Computed values

r2SCAN run on AlN (P63mc), ordered alloy with B on 1 of 8 Al sites, wurtzite structure, neutral Al7BN8 cell of symmetry P3m1, in shear on (10-10) along [-12-10], other stresses relaxed (remark: not checked against measurements; the functionals may not fail in the same way; earlier instabilities weren't tested) finished: Δτ_ideal/τ_ideal(pure host) = -23.9 %